{"formula": "Pca2_1 Hf₀.₅Zr₀.₅O₂ (111) slab in vacuum (10 cation layers)", "case": "c as the polar axis, Hf and Zr alternating plane by plane, 45 Å² slab cell with 1 × (F replacing O on its negative face plus F⁻ added on its positive face)", "xc": "r2SCAN+rVV10", "remark": "not checked against measurements", "mean metal–ligand bond distance ⟨d⟩ in metal layer 7 numbered from the positive polar face [Å]": 2.139, "mean metal–ligand bond distance ⟨d⟩ in metal layer 8 numbered from the positive polar face [Å]": 2.139, "mean metal–ligand bond distance ⟨d⟩ in metal layer 9 numbered from the positive polar face [Å]": 2.139, "mean metal–ligand bond distance ⟨d⟩ in metal layer 10 numbered from the positive polar face [Å]": 2.115}